Compound	Symmetry	Theory	Result
AcCmV2O8	I-4m2	r2SCAN	Ac 6d orbital occupancy per atom 1.0; centre of gravity of the occupied Ac 6d states with respect to the top of the valence band -2.86 eV; Ac 5f orbital occupancy per atom 0.4; centre of gravity of the occupied Ac 5f states with respect to the top of the valence band -2.18 eV; per-atom curium 6d orbital population (occupied states) 1.1; centroid of the occupied Cm 6d PDOS (VBM set to zero) -2.88 eV
Ba₃WN₄	Pbca, orthorhombic	r2SCAN	Ba 5p orbital occupancy per atom 6.0; centre of gravity of the occupied Ba 5p states with respect to the top of the valence band -11.86 eV; W 5d orbital occupancy per atom 3.9; centre of gravity of the occupied W 5d states with respect to the top of the valence band -2.79 eV; N 2p orbital occupancy per atom 4.4; centre of gravity of the occupied N 2p states with respect to the top of the valence band -1.47 eV
RbRe₃Br₁₀	C2/m, monoclinic	r2SCAN+rVV10	Rb 4p orbital occupancy per atom 6.0; centre of gravity of the occupied Rb 4p states with respect to the top of the valence band -9.78 eV; Re 5d orbital occupancy per atom 5.4; centre of gravity of the occupied Re 5d states with respect to the top of the valence band -3.26 eV; Br 4p orbital occupancy per atom 5.3; centre of gravity of the occupied Br 4p states with respect to the top of the valence band -2.64 eV
K2AsOF5	I4mm	r2SCAN	O 2p orbital occupancy per atom 5.0; centre of gravity of the occupied O 2p states with respect to the top of the valence band -0.72 eV; F 2p orbital occupancy per atom 5.6; centre of gravity of the occupied F 2p states with respect to the top of the valence band -3.79 eV
Cm(CO₃)F	P-62m, hexagonal	r2SCAN	O 2p orbital occupancy per atom 4.7; centre of gravity of the occupied O 2p states with respect to the top of the valence band -3.36 eV; F 2p orbital occupancy per atom 5.5; centre of gravity of the occupied F 2p states with respect to the top of the valence band -4.22 eV
TiTaFe₂	Fm-3m, cubic	r2SCAN	Ti 3d orbital occupancy per atom 2.9; occupied Ti 3d band center relative to the Fermi level -2.22 eV; Ta 5d orbital occupancy per atom 4.1; occupied Ta 5d band center relative to the Fermi level -2.76 eV; Fe 3d orbital occupancy per atom 6.9; occupied Fe 3d band center relative to the Fermi level -2.04 eV
Zn2NiV3O8	C2	r2SCAN+U	Zn 3d orbital occupancy per atom 9.9; centre of gravity of the occupied Zn 3d states with respect to the top of the valence band -5.90 eV; Ni 3d orbital occupancy per atom 8.2; centre of gravity of the occupied Ni 3d states with respect to the top of the valence band -3.66 eV; V 3d orbital occupancy per atom 3.0; centre of gravity of the occupied V 3d states with respect to the top of the valence band -2.93 eV
C₁₂H₁₂AgK₅N₂O₂₂S₄	P-1, triclinic	r2SCAN+rVV10	K 3p orbital occupancy per atom 6.0; centre of gravity of the occupied K 3p states with respect to the top of the valence band -11.61 eV; Ag 4d orbital occupancy per atom 9.9; centre of gravity of the occupied Ag 4d states with respect to the top of the valence band -1.40 eV; C 2p orbital occupancy per atom 2.7; centre of gravity of the occupied C 2p states with respect to the top of the valence band -5.10 eV